DFT results

- bare NiO(100), ligand transfer O* + SF4 → O-SF3* + F*, which hands F to a top Ni atom (originally bonded to 5 O), 1.38 nm² cell: r²SCAN+rVV10 new F–Ni bond length in the product 2.05 Å, new S–O bond length in the product 1.53 Å